{"compound": "CsInCl₃", "space_group": "I4/m, no. 87", "method": "PBEsol", "ΔHf [eV atom⁻¹]": -1.5}